Calculated properties

- Au2SnSb2 (gold tin antimonide) (space group R-3m), -1.5% biaxial strain in the (0001) plane: DFT-PBEsol (remark: doubtful) strain energy per atom 1.269 meV/atom
- Ag3AuHg2O8 (silver gold mercury oxide) (space group P-1), -2% uniaxial strain along [100]: SevenNet-0 (machine-learned potential) strain energy per atom 1.554 meV/atom, σ_uniaxial (tensile > 0) -1.772 GPa
- chalcopyrite ZnGeAs2 (space group I-42d), +1.6% uniaxial strain along [100]: DFT-PBEsol strain energy per atom 1.271 meV/atom, σ_uniaxial (tensile > 0) 1.178 GPa
- Ag2Cu4In3PdSn2 (space group Pm), +2% uniaxial strain along [001]: DFT-r2SCAN (remark: doubtful) strain energy per atom 0.919 meV/atom
- Ba3Ge3Pb2SbSr3 (space group C2), +2% biaxial strain in the (010) plane: SevenNet-l3i5 (machine-learned potential) strain energy per atom 3.699 meV/atom, avg. in-plane stress (+ = tension) 0.804 GPa
- SSe3Sn4 (space group C2/m), -2.4% uniaxial strain along [001]: DFT-PBEsol strain energy per atom 2.856 meV/atom, σ_uniaxial (tensile > 0) -1.373 GPa
- Ga2AlAs3 (space group Cmc21), -1.5% uniaxial strain along [100], other dimensions held: MACE-MPA-0+D3(BJ) (machine-learned potential) strain energy per atom 2.074 meV/atom, σ_uniaxial (tensile > 0) -1.954 GPa
- SnGeSi4C4 (space group Cm), -2.4% biaxial strain in the (010) plane: DFT-r2SCAN (remark: doubtful) strain energy per atom 17.84 meV/atom
- As2Ga5Sb3 (space group I-4m2), +2.4% uniaxial strain along [110], other dimensions held: MACE-MPA-0+D3(BJ) (machine-learned potential) strain energy per atom 3.559 meV/atom, σ_uniaxial (tensile > 0) 1.796 GPa
- In5GaP3Sb3 (space group P3m1), +1.2% uniaxial strain along [0001]: DFT-PBEsol strain energy per atom 1.151 meV/atom, σ_uniaxial (tensile > 0) 1.076 GPa
- ClFNa (space group I4/mmm), -1.6% biaxial strain in the (110) plane: DFT-HSE06 strain energy per atom 1.649 meV/atom, avg. in-plane stress (+ = tension) -0.743 GPa
- SnS2 (tin sulfide) (space group R-3m), +1.2% uniaxial strain along [1-100]: r²SCAN+D3(BJ) strain energy per atom 1.218 meV/atom, σ_uniaxial (tensile > 0) 1.448 GPa
- SnGe (tin germanide) (space group C2/m), +1.6% biaxial strain in the (001) plane: GFN1-xTB (tight binding) strain energy per atom 4.247 meV/atom, avg. in-plane stress (+ = tension) 1.459 GPa
- Sc-Ni-Cu compound Sc3Ni2Cu (space group P-3m1), -1.6% biaxial strain in the (0001) plane: PET-OMAD-S (machine-learned potential) strain energy per atom 5.104 meV/atom, avg. in-plane stress (+ = tension) -3.321 GPa
- Al2Cu4GaInS8 (space group Amm2), +1% uniaxial strain along [100]: SevenNet-l3i5 (machine-learned potential) strain energy per atom 0.519 meV/atom, σ_uniaxial (tensile > 0) 0.858 GPa
- CdGeSe4Zn (space group I-4), -4.5% biaxial strain in the (001) plane, other dimensions held: DFT-r2SCAN strain energy per atom 40.05 meV/atom, avg. in-plane stress (+ = tension) -6.164 GPa